Computed values

K2PaF7 (potassium heptafluoroprotactinate(V)) in C2/c by DFT-r2SCAN => one-dimensional r.m.s. amplitude of vibration of potassium atoms at 0 K 0.064 angstrom, one-dimensional r.m.s. amplitude of vibration of protactinium atoms at 0 K 0.031 angstrom, one-dimensional r.m.s. amplitude of vibration of fluorine atoms at 0 K 0.069 angstrom
ε-indium sulfide by DFT-r2SCAN => one-dimensional r.m.s. amplitude of vibration of indium atoms at 0 K 0.041 angstrom, one-dimensional r.m.s. amplitude of vibration of sulfur atoms at 0 K 0.051 angstrom
Dy3NiGaSe7 in P63 by DFT-r2SCAN => one-dimensional r.m.s. amplitude of vibration of dysprosium atoms at 0 K 0.037 angstrom, one-dimensional r.m.s. amplitude of vibration of nickel atoms at 0 K 0.049 angstrom, one-dimensional r.m.s. amplitude of vibration of gallium atoms at 0 K 0.042 angstrom, one-dimensional r.m.s. amplitude of vibration of selenium atoms at 0 K 0.042 angstrom
Cr6GaAl in Pm-3 by DFT-r2SCAN => one-dimensional r.m.s. amplitude of vibration of chromium atoms at 0 K 0.044 angstrom, one-dimensional r.m.s. amplitude of vibration of gallium atoms at 0 K 0.040 angstrom, one-dimensional r.m.s. amplitude of vibration of aluminum atoms at 0 K 0.049 angstrom
CaAl2Ge2O8 in P-3 by DFT-r2SCAN => one-dimensional r.m.s. amplitude of vibration of calcium atoms at 0 K 0.049 angstrom, one-dimensional r.m.s. amplitude of vibration of aluminum atoms at 0 K 0.044 angstrom, one-dimensional r.m.s. amplitude of vibration of germanium atoms at 0 K 0.036 angstrom, one-dimensional r.m.s. amplitude of vibration of oxygen atoms at 0 K 0.060 angstrom
Sr4TiRuO8 in Cmmm by DFT-r2SCAN => one-dimensional r.m.s. amplitude of vibration of strontium atoms at 0 K 0.040 angstrom, one-dimensional r.m.s. amplitude of vibration of titanium atoms at 0 K 0.038 angstrom, one-dimensional r.m.s. amplitude of vibration of ruthenium atoms at 0 K 0.029 angstrom, one-dimensional r.m.s. amplitude of vibration of oxygen atoms at 0 K 0.061 angstrom
Sr3Al2P4 in Pnnm by r2SCAN+rVV10 => one-dimensional r.m.s. amplitude of vibration of strontium atoms at 0 K 0.044 angstrom, one-dimensional r.m.s. amplitude of vibration of aluminum atoms at 0 K 0.052 angstrom, one-dimensional r.m.s. amplitude of vibration of phosphorus atoms at 0 K 0.051 angstrom
NiTi2O2(PO4)2 in P21/c by r2SCAN+U => one-dimensional r.m.s. amplitude of vibration of nickel atoms at 0 K 0.040 angstrom, one-dimensional r.m.s. amplitude of vibration of titanium atoms at 0 K 0.038 angstrom, one-dimensional r.m.s. amplitude of vibration of phosphorus atoms at 0 K 0.038 angstrom, one-dimensional r.m.s. amplitude of vibration of oxygen atoms at 0 K 0.057 angstrom
SrCa4O5 in C2/m by DFT-r2SCAN => one-dimensional r.m.s. amplitude of vibration of strontium atoms at 0 K 0.037 angstrom, one-dimensional r.m.s. amplitude of vibration of calcium atoms at 0 K 0.045 angstrom, one-dimensional r.m.s. amplitude of vibration of oxygen atoms at 0 K 0.058 angstrom
PdZrF6 in P-31c by DFT-r2SCAN => one-dimensional r.m.s. amplitude of vibration of palladium atoms at 0 K 0.039 angstrom, one-dimensional r.m.s. amplitude of vibration of zirconium atoms at 0 K 0.038 angstrom, one-dimensional r.m.s. amplitude of vibration of fluorine atoms at 0 K 0.069 angstrom
δ-titanium nitride by DFT-r2SCAN => one-dimensional r.m.s. amplitude of vibration of titanium atoms at 0 K 0.039 angstrom, one-dimensional r.m.s. amplitude of vibration of nitrogen atoms at 0 K 0.049 angstrom
Na2TeO3 (sodium tellurite) in P21/c by DFT-r2SCAN => one-dimensional r.m.s. amplitude of vibration of sodium atoms at 0 K 0.067 angstrom, one-dimensional r.m.s. amplitude of vibration of tellurium atoms at 0 K 0.036 angstrom, one-dimensional r.m.s. amplitude of vibration of oxygen atoms at 0 K 0.064 angstrom